First-principles data

1. GeS2 (amorphous), reaction Ge-S + NH3 → Ge-NH2 + H-S of one molecule with one Ge-S bond, one typical bond, r = 2.22 Å, θ(Ge–S–Ge) = 100°, nearest neighbors of attacked Ge: 4 S, of leaving S: 2 Ge: transition-state theory on r2SCAN+rVV10 (remark: not checked against measurements; a learned potential made the glass; other bonds change too; the highest of 2 saddles; no tunnelling or back reaction) log₁₀ k_eff (effective rate per bond in s⁻¹, equilibrium with 1 bar gas, 400 °C) -4.4, log₁₀ k_eff (effective rate per bond in s⁻¹, equilibrium with 1 bar gas, 900 °C) -0.6
2. HfSiO4 (amorphous), reaction Si-O + NH3 → Si-NH2 + H-O of one molecule with one Si-O bond, one typical bond, r = 1.62 Å, θ(Si–O–Si) = 133°, nearest neighbors of attacked Si: 4 O, of leaving O: 2 Si: transition-state theory on r2SCAN+rVV10 (remark: not checked against measurements; a learned potential made the glass; other bonds change too; may be several orders of magnitude too high; the search is unsure in glasses with a metal; a higher saddle may lie on the way; the search may have missed a lower form; no tunnelling or back reaction) log₁₀ k_eff (effective rate per bond in s⁻¹, equilibrium with 1 bar gas, 25 °C) -11.4
3. La2O3 (amorphous), reaction La-O + NH3 → La-NH2 + H-O of one molecule with one La-O bond, one representative bond of length 2.46 Å between the attacked La (bound to 7 O) and the departing O (bound to 4 La, at 104°, 106° and 135° to the bond): transition-state theory on r2SCAN+rVV10 (remark: not checked against measurements; a learned potential made the glass; other bonds change too; may be several orders of magnitude too high; the search is unsure in glasses with a metal; the attacked bond doesn't fully break; includes a lasting rearrangement of the glass; no tunnelling or back reaction) log₁₀ k_eff (effective rate per bond in s⁻¹, equilibrium with 1 bar gas, 25 °C) -6.1
4. Y2Si2O7 (amorphous), reaction Si-O + NH3 → Si-NH2 + H-O of one molecule with one Si-O bond, one typical bond, r = 1.67 Å, θ(Si–O–Si) = 123°, nearest neighbors of attacked Si: 4 O, of leaving O: 2 Si: transition-state theory on r2SCAN+rVV10 (remark: not checked against measurements; a learned potential made the glass; other bonds change too; may be several orders of magnitude too high; the search is unsure in glasses with a metal; rough, as the saddle's unstable mode wasn't resolved; no tunnelling or back reaction) log₁₀ k_eff (effective rate per bond in s⁻¹, equilibrium with 1 bar gas, 25 °C) -42.1